{"compound": "ordered Cd0.25Zn0.75Se0.5Te0.5", "space_group": "P3m1", "system": "(11-20) face, 6.3 Å thick layer", "method": "HISS", "computed bandgap energy [eV]": 3.09}
{"compound": "Bi2Rh2Sr", "space_group": "P21/m", "system": "(100) face, 9.6 Å thick layer", "method": "LDA (VWN)", "N(E) within ~0.2 eV of EF [states/eV per atom]": 0.743}